Calculated properties

| compound | theory | remark | result |
|---|---|---|---|
| Ge on 1L 1T-PtSe2 (one adsorbed atom) | HSE06//r²SCAN+rVV10 | the same calculation in r2SCAN+rVV10 missed its lab check on barriers | hopping barrier along the easiest diffusion direction 0.875 eV |
| one adsorbed Cr atom on an Ti(0001) substrate | RPBE | the same calculation in r2SCAN+rVV10 missed its lab check on barriers; the search for paths was incomplete | hopping barrier along the easiest diffusion direction 0.010 eV |
| individual tantalum atom adsorbed on the (111) surface of iridium under an equibiaxial compressive strain of 3% | PBEsol | not checked against measurements | hopping barrier along the easiest diffusion direction 0.492 eV |
| one adsorbed N atom on an Au(111) substrate | r²SCAN+rVV10 | this method missed its lab check on barriers | hopping barrier along the easiest diffusion direction 0.665 eV |
| Ni adatom on clean wz-ZnO(10-10), single-adatom limit | rev-vdW-DF2 | the same calculation in r2SCAN+rVV10 missed its lab check on barriers; the adatom is metastable, as it's lower once it enters or rearranges the surface; assumes that the spin changes freely along the path | hopping barrier along the easiest diffusion direction 0.404 eV; hopping barrier in the direction with the second-lowest diffusion barrier 1.449 eV |
| Mn on 1L 1T-SnS2 (one adsorbed atom) | rev-vdW-DF2 | the same calculation in r2SCAN+rVV10 missed its lab check on barriers; a closer site of lower spin may have been missed | hopping barrier along the easiest diffusion direction 1.068 eV |
| a single Sn adatom on bare MgO(100) | HSE06//r²SCAN+rVV10 | the same calculation in r2SCAN+rVV10 missed its lab check on barriers; assumes that the spin changes freely along the path | hopping barrier along the easiest diffusion direction 0.726 eV |
| a single Ge adatom on monolayer 1T-PtS2 | rev-vdW-DF2 | the same calculation in r2SCAN+rVV10 missed its lab check on barriers | hopping barrier along the easiest diffusion direction 0.115 eV |
| W on 1L 1T-HfSe2 (one adsorbed atom) | HSE06//r²SCAN+rVV10 | the same calculation in r2SCAN+rVV10 missed its lab check on barriers | hopping barrier along the easiest diffusion direction 1.193 eV |
| a single Fe adatom on Pd(111) | PBEsol | the same calculation in r2SCAN+rVV10 missed its lab check on barriers | hopping barrier along the easiest diffusion direction 0.165 eV |
| Co on Mo(110)-supported pseudomorphic bilayer Ta (one adatom) | PBEsol | not checked against measurements; functionals disagree on its spin; the added element's arrangement is assumed | hopping barrier along the easiest diffusion direction 0.555 eV |
| individual Sb adatom on a bare (100)-oriented cubic TaN substrate with structural distortion | r²SCAN+rVV10 | this method missed its lab check on barriers; the slab's magnetism may be an artefact; a soft, vacancy-free slab, unlike the real crystal | hopping barrier along the easiest diffusion direction 0.340 eV |